Calculated properties

Calculations on ordered K0.5Li0.5Te [P63/mmc] (under 6 GPa) with DFT-PBEsol yield a cell length a of 4.430 Å, a cell length c of 12.85 Å, a theoretical density of 4.583 g cm⁻³, a mean NN distance of 2.873 Å, a shortest Li–neighbor distance in the first coordination shell of 2.896 Å and a largest Li–ligand distance in the first coordination shell of 2.896 Å.
Calculations on CoAg3 intermetallic [P-6m2] (under biaxial strain of +1% in the (0001) plane) with DFT-PBE yield a cell length a of 2.853 Å, a cell length c of 9.301 Å, a theoretical density of 9.688 g cm⁻³, a mean NN distance of 2.769 Å, a shortest Ag–neighbor distance in the first coordination shell of 2.740 Å and a largest Ag–ligand distance in the first coordination shell of 2.961 Å.
With DFT-PBE, we obtain for indium monotelluride-I a cell length a of 8.629 Å, a cell length c of 7.231 Å, a theoretical density of 5.981 g cm⁻³ and a mean NN distance of 3.049 Å. In experiments on it, a = 8.444, c = 7.136 Å (B37) and the density is 6.29 g/cm³ (298 K).
Calculations on the lead titanium manganese oxide Pb2TiMnO6 [P4/mmm] (under biaxial strain of +1% in the (001) plane) with DFT-PBE yield a cell length a of 3.974 Å, a cell length c of 7.734 Å, a theoretical density of 8.336 g cm⁻³, a mean NN distance of 2.105 Å, a shortest Mn–neighbor distance in the first coordination shell of 1.885 Å and a largest Mn–ligand distance in the first coordination shell of 1.987 Å.